## beta-Si₃N₄, titanium at the silicon position paired with carbon at the silicon position, charge -2, C1 symmetry, local vibrational mode: the 2nd highest of 2 found about its light atoms, in a phonon gap
r2SCAN results
remark: the ground state's spin is unsure; the defect has a further local mode, which wasn't calculated; further local modes may be missing; may lie within the host's longitudinal optical band
share of the mode's kinetic energy (on the defect's C): 0.34
share of the mode's kinetic energy (on an N 1.52 Å from the defect's C): 0.12
share of the mode's kinetic energy (on a nearby Si, the higher in share of 2 such): 0.11
share of the mode's kinetic energy (on an N 1.41 Å from the defect's C): 0.10
share of the mode's kinetic energy (on a nearby Si, the lower in share of 2 such): 0.09
share of the mode's kinetic energy (on an N 1.53 Å from the defect's C): 0.03

## Si, arsenic-vacancy complex, charge 0, spin 1/2, about Cs symmetry, nucleus: Si with 4 Si at 2.34 to 2.38 Å, 5.91 Å from the atom with the most spin, mean of 2 alike
PBEsol on HSE06 geometries results
remark: the isotropic part lacks core polarization
isotropic ²⁹Si hyperfine coupling a: -14.8 MHz
axial ²⁹Si hyperfine coupling b (A∥ = a + 2b): -3.38 MHz

## a free-standing (101) film of 5 cation layers cut from tetragonal (P42/nmc) Hf0.5Zr0.5O2, indexed on a 3.6 × 3.6 × 5.2 Å cell, Hf and Zr in alternate planes, with 1 × (O replaced by 2 Cl) on each face per 45 Å² cell
r2SCAN+rVV10 results
remark: not checked against measurements; the k-mesh can miss a band edge
ionisation energy (mean of both faces): 7.84 eV
electron affinity (mean of both faces): 3.91 eV
calculated band gap (counting any surface states): 3.9 eV

## amorphous 2:1:3 indium-gallium-zinc oxide, In atom (bonded to 5 O; 3.55 Å from the defect) at an O vacancy (charge 0; the missing O was bonded to 1 In, 1 Ga and 2 Zn; nearest metals Zn at 1.7 Å, In at 1.7 Å, Ga at 2.0 Å, Zn at 2.4 Å and Zn at 3.5 Å)
r2SCAN results
remark: such values missed their lab check, which had only other elements; a learned potential made the glass; it may ionize in a larger cell; includes a lasting rearrangement of the glass; the sign means little, as η is near 1
quadrupole coupling C_Q of ¹¹⁵In: 183 MHz
field-gradient asymmetry η: 0.92

## an extra Mo atom in amorphous GeSe2, charge 0, mean over cells' lowest sites
HSE06 on r2SCAN geometries results
remark: not checked against measurements; a learned potential made the glass; the guest binds to a flaw of the glass in some cells; the glass settled further in some cells
solution energy (against a free Mo atom): -5.31 eV

## Mo (Im-3m), interstitial Mo at the 1/2⟨111⟩ edge dislocation, Burgers vector 1/2⟨111⟩, line along ⟨112⟩, glide plane (110), one defect per 7.7 Å of line
PBEsol results
remark: the same calculation in r2SCAN missed its lab check in other metals; may not be converged with the cell's size
binding energy to the dislocation (positive if they attract): 6.52 eV

## amorphous 3:1:1 indium-gallium-zinc oxide, In atom (bonded to 6 O; 3.88 Å from the defect) at an O vacancy holding one H (charge +1; as H on metal; the missing O was bonded to 1 In and 3 Zn; nearest metals Zn at 2.0 Å, Zn at 2.1 Å, Zn at 2.4 Å, In at 2.5 Å and In at 3.0 Å)
HSE06 on r2SCAN geometries results
remark: such values missed their lab check, which had only other elements; a learned potential made the glass; the sign means little, as η is near 1
quadrupole coupling C_Q of ¹¹⁵In: -191 MHz

## beta-Ga₂O₃, argon diffusing interstitially, path: the lowest for long-range travel along one line, charge 0
r2SCAN results
remark: not checked against measurements
migration barrier: 0.32 eV
migration volume (positive if pressure raises the barrier): 0.3 Å³
slope of the migration barrier with tensile biaxial strain in the (001) plane: -7 meV/%
slope of the migration barrier with tensile strain under uniaxial stress along [100]: 7 meV/%

## vapor-phase conversion of Ru(CH₂CHCHCH₂)(CO)₂ into RuH₂(CH₂CHCHCH₂)(CO)₂ via H₂ oxidative addition
PW6B95-D3(BJ) on a saddle from the learned potential OrbMol-v2 results
remark: not checked against measurements; DFT didn't confirm this saddle
transition-state electronic energy relative to the separated reactants (singlet path, step 2 of 2): -50.8 kJ/mol

## thiophene adsorbed on a free monolayer of MoS2, coverage 0.72 per nm², intact
HSE06-D3//r2SCAN+rVV10 results
remark: not checked against measurements
adsorption energy (negative if bound): -0.66 eV

## a shorted capacitor of wurtzite GaN (0001) between N-ended ZrN(111) electrodes, 8 cation planes thick, rock-salt ZrN strained to fit the film, abrupt single-domain model
r2SCAN+rVV10 results
remark: not checked against measurements
out-of-plane strain in the film's middle (relative to the bulk at the same in-plane lattice): -0.1 %
mean out-of-plane polar cation-anion offset in the bulk: 0.64 Å

## ZnO(0001) (wurtzite, hydroxylated, 5.6 bridging OH/nm²), surface Zn atom (bonded to 3 O, and to O of the adsorbate; 1.3 Å below the adsorbate-free surface's top heavy atom) beside reacted acetic acid (split into C2H3O2 (on Zn) and H (on O)), adsorption density 0.92 nm⁻²
r2SCAN on r2SCAN+rVV10 geometries results
remark: the slab has an unscreened polarization field; other products may be lower
Bader charge of Zn (ground state): 1.29 e
Bader charge of Zn (with the core hole, counting its charge): 1.88 e

## ZnInGaO₄ (R3m, No. 160), yttrium at the zinc position, ordered cell, defect charge +1
r2SCAN results
on-site force constant of Y (softest direction): 18.2 eV/Å²
on-site force constant of Y (intermediate direction): 18.2 eV/Å²
on-site force constant of Y (stiffest direction): 22.1 eV/Å²

## CoCp(CO)2 adsorbed on amorphous SiO2 with 4.1 Si-CH3 per nm², molecular adsorption, coverage 0.69 nm⁻²
rev-vdW-DF2//r2SCAN+rVV10 results
remark: not checked against measurements; one small patch, and a learned potential made the glass
adsorption energy (negative if bound): -0.55 eV

## amorphous InGaO_x (In/Ga = 1/1), O atom (bonded to 1 In and 2 Ga; 3.98 Å from the defect) at an O vacancy holding one H (charge +1; as H on metal; the missing O was bonded to 3 In; nearest metals In at 2.0 Å, In at 2.1 Å, In at 2.5 Å, Ga at 3.2 Å and In at 3.5 Å)
HSE06 on r2SCAN geometries results
remark: such values missed their lab check; a learned potential made the glass
quadrupole coupling C_Q of ¹⁷O: 6.42 MHz

## atomic H adsorbed on Si-terminated ZrSi2(021) (axes c < a < b)
RPBE//rev-vdW-DF2 results
remark: the same calculation in rev-vdW-DF2 missed its lab check
formation energy (against H2(g)): -0.43 eV

## bare W(110), ordered monolayer of the phosphonic acid C12H27O3P (R-PO(OH)2 → RPO3H* + ½ H2, R = dodecyl), 4.04 molecules per nm², 2 per cell
BEEF-vdW on rev-vdW-DF2 geometries results
remark: not checked against measurements
reaction energy per molecule (from the uncoated surface and the gas, negative if favourable): -2.99 eV
work function of the uncoated surface: 5.07 eV

## one Mg atom on free-standing graphene with a 555-777 divacancy, transition state for permeation through the layer
r2SCAN+rVV10 results
distance from the sheet's mid-plane: 0.00 Å
Bader charge of Mg: 1.68 e
Hirshfeld moment of Mg: 0.00 μB
net spin moment: 0 μB
shortest Mg-C distance: 1.79 Å
deformation energy of the sheet: 2.83 eV

## complex of ZrHF₃ with Al(CH₃)₂F formed when ZrF₄ and AlH(CH₃)₂ exchange ligands in the gas phase, S = 0
ωB97M-V//ωB97X-D3(BJ) results
remark: not checked against measurements
enthalpy at 298 K relative to the separated reactants: -121.7 kJ/mol

## ZrCp(NMe2)3 adsorbed on bare NiSi(010), in the setting Pnma, whose b is the shortest axis, molecular adsorption, coverage 0.44 nm⁻²
vdW-DF2 results
remark: the thin slab distorts; the surface is metastable, as it has a lower form
shortest bond from adsorbate N to surface Si: 2.01 Å

## O_i near the a-Al₂O₃/a-InGaZnO₄ interface, 5.0 Å into the amorphous Al2O3 from interface 2, bonded to 2 Al + 1 O at charge 0, bonded to 3 Al at charge -2, Fermi level at the VBM of amorphous InGaZnO4, against O2 molecules
r2SCAN results
remark: one site in one model; not checked against measurements
formation energy (charge 0): 0.60 eV
formation energy (charge -2): 3.05 eV

## pristine (0001) facet of Ru, ordered monolayer of the phosphonic acid C11H26NO3P (R-PO(OH)2 → RPO3H* + ½ H2, R = 11-aminoundecyl), surface density 3.97 molecules per nm², 1 in each cell
rev-vdW-DF2 results
remark: not checked against measurements
reaction energy per molecule (from the uncoated surface and the gas, negative if favourable): -2.99 eV
reaction energy per area (from the uncoated surface and the gas, negative if favourable): -11.9 eV/nm²
work function of the uncoated surface: 5.34 eV

## AlN in the flat-layer P6_3/mmc-type hexagonal structure (planarity imposed), cation sites 18.8% occupied by Ge and 6.25% vacant for charge neutrality, zero stress, one Al₃₆Ge₉N₄₈ special quasirandom structure (SQS)
r2SCAN results
remark: not checked against measurements
lattice constant a: 3.282 Å
lattice constant c: 4.239 Å

## AlN(101̄0) surface without adsorbates, reaction Si (adatom) + Al (top layer) → Si (top layer) + Al (adatom) (an adatom's exchange into the top layer), cell cross-section 1.23 nm² parallel to the surface
transition-state theory on rev-vdW-DF2//r2SCAN+rVV10 results
remark: not checked against measurements
log10 of the rate constant of crossing the barrier in s⁻¹ (1100 °C): 7.0
log10 of the rate constant of crossing the barrier in s⁻¹ (1350 °C): 7.9
log10 of the rate constant of crossing the barrier in s⁻¹ (1600 °C): 8.5